Calculated properties

DFT-r2SCAN run on CuCo2Ti3(10-10) [#164], 10.9 Å thick film (remark: doubtful) finished: mean density of states in a window of roughly ±0.2 eV centred on E_F = 0.699 states/eV per atom, spin polarization near E_F = 12.10 %, largest single-site spin moment (m_max) = 1.536 μ_B
DFT-HSE06 run on PdPt2(110) [#139], 3.9 Å thick film (remark: doubtful) finished: mean density of states in a window of roughly ±0.2 eV centred on E_F = 1.120 states/eV per atom